Within PBEsol on HSE06 geometries, interstitial Ru in alpha-Al2O3 (space group R-3c) (charge -1, spin 1/2, about C1 symmetry, nucleus: Al with 4 O at 1.78 to 2.00 Å and 1 Ru at 2.28 Å, 2.28 Å from the atom with the most spin) (remark: this charge is never the stable one) is found to have a quadrupole coupling constant CQ(²⁷Al) of -10.3 MHz and a N↑ − N↓ in the atom's Voronoi cell of -0.006 electrons.
A Zr–Ti defect pair (Zr_Al–Ti_Al) in AlN (charge 0, spin 1, about Cs symmetry, nucleus: Al with 4 N at 1.88 to 1.92 Å, 3.0 Å from the atom with the most spin) was studied in HSE06 (remark: the ground state is unsure), where its quadrupole coupling constant CQ(²⁷Al) equals 4.11 MHz, its electric field gradient asymmetry parameter equals 0.76, its N↑ − N↓ in the atom's Voronoi cell equals 0.010 electrons, its s-orbital spin population in the atom's PAW sphere equals 0.002 electrons, its net p-electron spin within the atom's projector augmented-wave sphere equals 0.002 electrons and its d contribution to the site's PAW-sphere spin magnetisation equals 0.002 electrons.